Calculated properties

[ωB97M-V//r2SCAN+rVV10] amorphous SiO2 with 4.1 OH per nm², reaction O-H* + Ru(C6H6)(chd) → O-Ru(chd)(C6H6·H)* (Ru(C6H6)(chd) = (benzene)(1,3-cyclohexadiene)ruthenium), 1.45 nm² cell (remark: r2SCAN+rVV10 missed its lab check on barriers; a lower path may exist; one patch of a glass that a learned potential made; the slab has a lower form): activation barrier (from the adsorbed state) = 2.31 eV, transition-state energy (relative to the separated reactants) = 1.15 eV
[HSE06-D3(BJ)//r2SCAN+rVV10] Si(111) terminated with one H per outermost Si atom, etch step (*Si)GeI3 + HF(g) → *SiH + GeI3F(g) (HF breaking the last Ge-Si back bond), periodic surface cell, 1.15 nm² in area (remark: r2SCAN+rVV10 missed its lab check on barriers): activation barrier (from the adsorbed state) = 2.62 eV, transition-state energy (relative to the separated reactants) = 2.39 eV, reverse barrier (from the adsorbed products) = 2.15 eV